Compound & Symmetry & Case & Method & Result & experiment \\
\hline
VMo2CrN4 & P-3m1 & - & MACE-MPA-0 (machine-learned potential) & softest optical mode frequency at q = 0 (negative if unstable) 122.6 cm^-1 & - \\
cubic strontium fluoride & Fm$\bar{3}$m & at a pressure of 8 GPa & DFT-PBE & softest optical mode frequency at q = 0 (negative if unstable) 249.3 cm^-1; direction-averaged optical dielectric constant 2.288 & SrF2 (Fm-3m) at ambient pressure: electronic permittivity 2.08 (square of refractive index, labelled sodium D line) \\
ZnSnO3 & C2/m & - & SevenNet-0 (machine-learned potential) & softest optical mode frequency at q = 0 (negative if unstable) 69.58 cm^-1 & - \\
TlAlPAs & P3m1 & - & DFT-PBE & softest optical mode frequency at q = 0 (negative if unstable) 51.73 cm^-1 & - \\
rutile hafnium oxide & - & +2% axial strain in the [110] direction & DFT-PBEsol & softest optical mode frequency at q = 0 (negative if unstable) 95.99 cm^-1; direction-averaged optical dielectric constant 4.712; n$_{avg}$ (long-wavelength limit, mean over directions) 2.171 & unstrained HfO2 (phase not stated): electronic permittivity 4 (from refractive index squared), refractive index 1.95 (infrared) \\
TaIr3 & Pm-3m & on the lattice of HfIr3 & PET-OMat-S (machine-learned potential) & softest optical mode frequency at q = 0 (negative if unstable) 107.1 cm^-1 & - \\
HfW4NbC6 & P3m1 & - & PET-MAD-S 1.6 (machine-learned potential) & softest optical mode frequency at q = 0 (negative if unstable) 53.69 cm^-1 & - \\
GaAlSb2 & C2/m & - & DFT (LDA) & softest optical mode frequency at q = 0 (negative if unstable) 42.84 cm^-1 & - \\
ScAlO$_3$ (scandium aluminate) & Cm & - & DFT-PBEsol & softest optical mode frequency at q = 0 (negative if unstable) 22.71 cm^-1; direction-averaged optical dielectric constant 4.062; n$_{avg}$ (long-wavelength limit, mean over directions) 2.015 & - \\
GeSiO4 & Cmmm & -1% uniaxial strain along [001] & rigid-ion Morse (force field) & softest optical mode frequency at q = 0 (negative if unstable) 215.7 cm^-1 & - \\
CdCuO2 & P4/mmm & - & CHGNet 0.3.0 (machine-learned potential) & softest optical mode frequency at q = 0 (negative if unstable) -245.6 cm^-1 & - \\
wurtzite InN & P63mc & +2.4% shear strain between [0001] and [1-100] & DFT-PBEsol & softest optical mode frequency at q = 0 (negative if unstable) 83.48 cm^-1 & - \\
Mg$_3$SSe$_2$ & I$\bar{4}$m2 & - & DFT-r2SCAN & softest optical mode frequency at q = 0 (negative if unstable) 74.11 cm^-1 & - \\
scheelite strontium tungstate & - & - & DFT-PBEsol & softest optical mode frequency at q = 0 (negative if unstable) 67.27 cm^-1; direction-averaged optical dielectric constant 3.646; n$_{avg}$ (long-wavelength limit, mean over directions) 1.909; Δn (n$_e$ − n$_o$) 0.017 & refractive index 1.8719 (at 589 nm, along c) \\
RuNiAl$_2$ & P4/mmm & - & DFT-PBEsol & softest optical mode frequency at q = 0 (negative if unstable) 166.8 cm^-1 & - \\
ZnZrCSe & P3m1 & - & PET-OMAD-S+D3(BJ) (machine-learned potential) & softest optical mode frequency at q = 0 (negative if unstable) -94.24 cm^-1 & - \\